Simulation summary

Compound  Space group  Case  Functional  Cell volume per atom [Å3/atom]
CdSnSi2O7  C2  biaxially strained by -1.5% in the (001) plane  MACE-MPA-0 (machine-learned potential)  12.2